B3LYP-D4/C-PCM run on water-induced Si–H scission in SiH(OH)2-H under aqueous conditions, in neat water with 3 additional explicit waters, associative route (remark: this method missed its lab check) finished: free energy rise between the two structures that determine the ωB97M-V barrier (25 °C) = 106.7 kJ/mol
B3LYP-D4/C-PCM run on aqueous W–N bond scission via acid hydrolysis with H3O⁺ in a WO2(OH)-NHWO2OH cluster representing the oxidized surface of tungsten nitride, hydrolysis in 1 M etchant with 3 extra explicit solvent waters (remark: this method missed its lab check; the metal has fewer neighbors than in many solids, so may react far more easily than its film; the metal may hold too few waters; ωB97M-V's barriers on metals are below measured ones; forms with a further bridge, which can be much lower, were left out) finished: free energy rise between the two structures that determine the ωB97M-V barrier (25 °C) = 34.3 kJ/mol
B3LYP-D4/C-PCM run on NH3-assisted hydrolysis of the In–O bond in the In2O3 cluster model In(OH)2(H2O)-OIn(OH)2(H2O) in aqueous solution, hydrolysis in 1 M etchant with 3 extra explicit solvent waters (remark: this method missed its lab check; rough, as its top isn't a saddle; the metal has fewer neighbors than in many solids, so may react far more easily than its film; the metal may hold too few waters; ωB97M-V's barriers on metals are below measured ones; forms with a further bridge, which can be much lower, were left out) finished: free energy rise between the two structures that determine the ωB97M-V barrier (25 °C) = 21.3 kJ/mol
B3LYP-D4/C-PCM run on H3O⁺-promoted acid hydrolysis of the Si-Cl bond of the halogen-etched Si model cluster Si(SiH3)3-Cl in water, etchant at 1 mol/L, no additional explicit waters, direct adduct-free path (remark: this method missed its lab check; with so few waters the barrier may be far off) finished: free energy rise between the two structures that determine the ωB97M-V barrier (25 °C) = 171.5 kJ/mol